Calculated properties

Q: What does HSE06 on r2SCAN geometries give for a Zn atom (bonded to 4 O; 3.31 Å from the defect) at an O vacancy holding one H (charge +1; as H on metal; the missing O was bonded to 3 In and 1 Ga; nearest metals Ga at 1.9 Å, In at 2.2 Å, In at 2.4 Å, In at 2.6 Å and Zn at 3.3 Å) in amorphous InGaZnO4 of low density (5.53 g/cm³) (remark: such values missed their lab check; a learned potential made the glass; includes a lasting rearrangement of the glass)?
A: The ⁶⁷Zn quadrupolar coupling constant C_Q is -27.2 MHz.